Simulation summary

Crystal & Space group & Functional & Result \\
\hline
CaMgInSn & Pmmm, #47 & r2SCAN & atomic volume 25.0 Å3/atom \\
BaCaAs2 & P-62m & r²SCAN+rVV10 & principal component of the electric field gradient at the barium site -5.38 ×10²¹ V/m²; quadrupole asymmetry parameter for barium 0.10; magnitude of C$_{Q}$(Ba) 30.7 MHz; highest-frequency Ba NQR line 15.4 MHz; principal component of the electric field gradient at the calcium site -1.07 ×10²¹ V/m²; quadrupole asymmetry parameter for calcium 0.61 \\
Cu2Au7Al2 & Immm & r2SCAN & N(E$_{F}$) including spin-orbit coupling 0.27 per eV per atom \\
LiZn$_{2}$F$_{5}$ & Cmcm, #63 & r2SCAN & minimum lithium–fluorine bond distance d$_{min}$ 1.87 Å; minimum zinc–fluorine bond distance d$_{min}$ 1.96 Å \\
Cs$_{3}$Ce$_{2}$AcTe$_{6}$ & C2/m, #12 & r²SCAN+rVV10 & number of 5f electrons per actinium atom in filled states 0.4; occupied Ac 5f band center relative to the valence band maximum -2.78 eV; number of 5s electrons per tellurium atom in filled states 1.7; occupied Te 5s band center relative to the valence band maximum -10.43 eV; number of 5p electrons per tellurium atom in filled states 4.8; occupied Te 5p band center relative to the valence band maximum -1.90 eV \\
Na$_{5}$InCl$_{8}$ & Cmmm, #65 & HSE06 & calculated energy band gap 5.18 eV \\
Ba$_{2}$LaNbO$_{6}$ & Fm$\bar{3}$m, #225 & r2SCAN & CBM effective mass 0.80 m_0 \\
CaBiCoO$_{5}$ & P2$_{1}$/c, #14 & r²SCAN+U & largest local spin moment inside an integration sphere 2.86 μ_B; average spin splitting within 1 eV below the valence band maximum 0.016 eV; average spin splitting within 1 eV above the conduction band minimum 0.021 eV; energy of the lowest competing magnetic order relative to the lowest altermagnetic order 0.4 meV per magnetic atom \\
tetragonal silver tetraiodomercurate & - & r²SCAN+rVV10 & electron mass m* in the basal (ab) plane 0.27 m_0; effective electron mass in the c direction 0.29 m_0 \\
C16H16CdN6O8 & P-1 & HSE06 & calculated energy band gap 4.29 eV \\
RbKS & Pnma, #62 & r²SCAN+rVV10 shifted to the HSE06 gap & photon energy at which the direct absorption coefficient reaches 1 μm⁻¹ 3.56 eV; calculated energy difference ΔE (absorption onset minus band gap) 0.14 eV; photon energy at which the direct absorption coefficient reaches 10 μm⁻¹ 4.40 eV; α at 589 nm (direct transitions only) 0.00 per μm; ideal solar cell efficiency for a 0.5 μm thick absorber with direct absorption only 1.1 % \\
BaNpCl6 & R-3 & HSE06 & calculated energy band gap 3.60 eV \\
Ra3AlO5 & I4/mcm & r2SCAN & N(E$_{F}$) including spin-orbit coupling 0.46 per eV per atom \\
Pb2TiO(AsO4)2 & P21/c & r²SCAN shifted to the HSE06 gap & long-wavelength refractive index 2.09; optical dielectric constant 4.36; index of refraction n for 589 nm light 2.15; birefringence in the long-wavelength limit 0.047; refractive-index anisotropy at 589 nm 0.054; Abbe number V$_{d}$ 24 \\
Sc$_{4}$IrPd$_{3}$ & P4/mmm, #123 & r2SCAN & m(Ir) 0.07 μ_B \\
pentamagnesium digallide & C2/c, #15 & r2SCAN & unscreened Drude plasma frequency ħω_p 3.84 eV; lowest unscreened intraband plasma energy over electric-field directions 3.24 eV; lowest plasmon excitation energy 12.27 eV; quasi-static Q$_{LSPR}$ (−ε$_{1}$/ε$_{2}$) at 633 nm 0.47; total solar absorptance of an opaque surface 28 %; T$_{lum}$ (film thickness 10 nm) 12 % \\